Computed values

* TiSiC2 (space group P3m1, No. 156), ordered P3m1 structure with 38% unlike-atom pairs: GGA-PBE (remark: doubtful: it includes the strain energy of another functional's geometry) total-energy difference E − E(ordered P63mc) -7.397 meV per atom
* ordered Hg0.5Mg0.5Se (space group P3m1, No. 156), ordered P3m1 structure with 12% unlike-atom pairs: MS2 (remark: doubtful: it includes the strain energy of another functional's geometry) total-energy difference E − E(ordered P63mc) -2.745 meV per atom
* MgZn2O3 (space group P3m1, No. 156), ordered P3m1 structure with 17% unlike-atom pairs: SCAN (remark: doubtful: it includes the strain energy of another functional's geometry) total-energy difference E − E(ordered P63mc) 1.904 meV per atom